DFT results

Task: estimate the LAK on r2SCAN geometries result for a Ga atom (bonded to 5 O at 1.89 to 2.04 Å) in amorphous InGaZnO4 (defect-free, quenched sample 6) (remark: such values missed their lab check; a learned potential made the glass).
Answer: quadrupole coupling C_Q of ⁷¹Ga 11.1 MHz